Task: estimate the DFT (r2SCAN) result for Cu2ZnGeTe2S2 in Fmm2.
Answer: Cu–S nearest-neighbor distance 2.30 Å, Ge–S nearest-neighbor distance 2.33 Å, Zn–S nearest-neighbor distance 2.43 Å and Cu–Te nearest-neighbor distance 2.56 Å

Q: What does DFT (r2SCAN) give for SrIr in P6₃/mmc?
A: The Ir–Ir nearest-neighbor distance is 2.41 Å and the Sr–Ir nearest-neighbor distance is 3.20 Å.

Task: estimate the DFT (r2SCAN) result for Sr2Ni4Sn3Sb in P-4m2.
Answer: Ni–Sn nearest-neighbor distance 2.56 Å, Ni–Sb nearest-neighbor distance 2.59 Å and Sr–Ni nearest-neighbor distance 3.36 Å

Q: What does r2SCAN+U+rVV10 give for Cs3VCl7 in P4/mbm?
A: The V–Cl nearest-neighbor distance is 2.31 Å and the Cs–Cl nearest-neighbor distance is 3.42 Å.

Task: estimate the r2SCAN+U result for CuNiMnO4 in Imma.
Answer: Cu–O nearest-neighbor distance 1.88 Å, Mn–O nearest-neighbor distance 1.89 Å and Ni–O nearest-neighbor distance 2.02 Å

Q: What does DFT (r2SCAN) give for ZrV4W in F-43m?
A: The V–V nearest-neighbor distance is 2.52 Å, the V–W nearest-neighbor distance is 2.96 Å and the Zr–V nearest-neighbor distance is 2.96 Å.

Q: What does r2SCAN+rVV10 give for TlSr₂YBr₈ in P2/m?
A: The Y–Br nearest-neighbor distance is 2.78 Å, the Sr–Br nearest-neighbor distance is 2.98 Å and the Tl–Br nearest-neighbor distance is 3.14 Å.

Q: What does r2SCAN+rVV10 give for C₂H₅N₂Cl in Cmc2₁?
A: The H–N nearest-neighbor distance is 1.04 Å, the C–H nearest-neighbor distance is 1.09 Å, the C–N nearest-neighbor distance is 1.15 Å and the H–Cl nearest-neighbor distance is 2.11 Å.

Q: What does r2SCAN+rVV10 give for C14H30N4O10 in P-1?
A: The H–O nearest-neighbor distance is 0.99 Å, the H–N nearest-neighbor distance is 1.03 Å, the C–H nearest-neighbor distance is 1.08 Å, the C–O nearest-neighbor distance is 1.26 Å and the C–C nearest-neighbor distance is 1.39 Å.

Q: What does DFT (r2SCAN) give for NaLiTa2S4 in P-3m1?
A: The Ta–S nearest-neighbor distance is 2.49 Å, the Li–S nearest-neighbor distance is 2.55 Å and the Na–S nearest-neighbor distance is 2.79 Å.

Task: estimate the DFT (r2SCAN) result for Pd₅Cu₂In in I4/mmm.
Answer: Pd–Cu nearest-neighbor distance 2.70 Å, Pd–In nearest-neighbor distance 2.70 Å and Pd–Pd nearest-neighbor distance 2.70 Å

Task: estimate the DFT (r2SCAN) result for Zr₆FeSe₂ in P-62m.
Answer: Zr–Fe nearest-neighbor distance 2.58 Å and Zr–Se nearest-neighbor distance 2.88 Å

Task: estimate the r2SCAN+rVV10 result for C6H18Cl4P2W in P21/c.
Answer: C–H nearest-neighbor distance 1.09 Å, C–P nearest-neighbor distance 1.81 Å and W–Cl nearest-neighbor distance 2.35 Å

Task: estimate the DFT (r2SCAN) result for CaLa₃Ru in Pm-3m.
Answer: La–Ru nearest-neighbor distance 2.83 Å and Ca–La nearest-neighbor distance 4.00 Å

Task: estimate the r2SCAN+rVV10 result for YHBr3 in P2/c.
Answer: H–H nearest-neighbor distance 0.75 Å and Y–Br nearest-neighbor distance 2.75 Å

Q: What does DFT (r2SCAN) give for Ru2Ir in Cm?
A: The Ru–Ir nearest-neighbor distance is 2.65 Å and the Ru–Ru nearest-neighbor distance is 2.65 Å.

Q: What does r2SCAN+U give for RbNpVBr₆ in P-31c?
A: The V–Br nearest-neighbor distance is 2.68 Å, the Np–Br nearest-neighbor distance is 2.91 Å and the Rb–Br nearest-neighbor distance is 3.44 Å.

Task: estimate the r2SCAN+rVV10 result for Sr₂AgBi in P4/mmm.
Answer: Sr–Ag nearest-neighbor distance 3.46 Å and Sr–Bi nearest-neighbor distance 3.46 Å

Q: What does r2SCAN+U give for Rb₃Ba₂PuO₆ in C2/m?
A: The Pu–O nearest-neighbor distance is 2.18 Å, the Ba–O nearest-neighbor distance is 2.70 Å and the Rb–O nearest-neighbor distance is 2.85 Å.

Task: estimate the r2SCAN+rVV10 result for K₂BiSbS₄ in P2/m.
Answer: Sb–S nearest-neighbor distance 2.79 Å, Bi–S nearest-neighbor distance 2.83 Å and K–S nearest-neighbor distance 3.14 Å

Task: estimate the DFT (r2SCAN) result for PtAu14Zn in Amm2.
Answer: Au–Zn nearest-neighbor distance 2.84 Å, Au–Au nearest-neighbor distance 2.85 Å and Pt–Au nearest-neighbor distance 2.85 Å

Task: estimate the DFT (r2SCAN) result for Nb₂CoPt₅ in Amm2.
Answer: Pt–Pt nearest-neighbor distance 2.69 Å, Nb–Pt nearest-neighbor distance 2.71 Å and Co–Pt nearest-neighbor distance 2.75 Å

Task: estimate the DFT (r2SCAN) result for Pd₅Pt₂Zn in Pbam.
Answer: Pd–Zn nearest-neighbor distance 2.69 Å and Pd–Pt nearest-neighbor distance 2.71 Å

Q: What does DFT (r2SCAN) give for MnAg2Au8 in C2/m?
A: The Mn–Au nearest-neighbor distance is 2.85 Å, the Au–Au nearest-neighbor distance is 2.86 Å and the Ag–Au nearest-neighbor distance is 2.89 Å.

Q: What does DFT (r2SCAN) give for VNiPd₂As₂ in Pmc2₁?
A: The Ni–As nearest-neighbor distance is 2.31 Å, the Pd–As nearest-neighbor distance is 2.43 Å and the V–As nearest-neighbor distance is 2.54 Å.

Task: estimate the DFT (r2SCAN) result for Zr2Rh4Pt2B in I4/mmm.
Answer: Rh–B nearest-neighbor distance 2.07 Å, Pt–B nearest-neighbor distance 2.08 Å and Zr–Rh nearest-neighbor distance 2.85 Å

Task: estimate the DFT (r2SCAN) result for La₄GeCBi in Cmcm.
Answer: La–C nearest-neighbor distance 2.38 Å, La–Ge nearest-neighbor distance 3.10 Å and La–Bi nearest-neighbor distance 3.34 Å

Q: What does DFT (r2SCAN) give for Ba₂Ag₂CuMgF₁₄ in C2/c?
A: The Cu–F nearest-neighbor distance is 1.89 Å, the Mg–F nearest-neighbor distance is 1.99 Å, the Ag–F nearest-neighbor distance is 2.06 Å and the Ba–F nearest-neighbor distance is 2.66 Å.

Task: estimate the r2SCAN+U result for CuNi2GeO6 in R3.
Answer: Ge–O nearest-neighbor distance 1.85 Å, Cu–O nearest-neighbor distance 1.95 Å and Ni–O nearest-neighbor distance 1.95 Å

Q: What does DFT (r2SCAN) give for URhGe₂ in Immm?
A: The Ge–Ge nearest-neighbor distance is 2.44 Å, the Rh–Ge nearest-neighbor distance is 2.46 Å, the U–Ge nearest-neighbor distance is 2.97 Å and the U–Rh nearest-neighbor distance is 3.18 Å.

Task: estimate the r2SCAN+rVV10 result for MgGa₂Te₄ in I-42m.
Answer: Ga–Te nearest-neighbor distance 2.65 Å and Mg–Te nearest-neighbor distance 2.77 Å

Q: What does r2SCAN+rVV10 give for C₈H₆CuN₈ in C2/c?
A: The N–H nearest-neighbor distance is 1.02 Å, the C–N nearest-neighbor distance is 1.16 Å, the C–C nearest-neighbor distance is 1.39 Å and the Cu–N nearest-neighbor distance is 1.96 Å.